At the r²SCAN+rVV10 level, the reaction SiCl4 → SiCl3* + Cl* on dehydrated amorphous SiO2 with 1.4 free OH groups per nm² and strained, exposed Si atoms (1.45 nm² cell) (remark: one patch of a glass that a learned potential made; the slab has a lower form) shows an interatomic distance across the newly formed Cl–Si bond in the relaxed product of 2.03 angstrom and an interatomic distance across the newly formed Si–O bond in the relaxed product of 1.60 angstrom.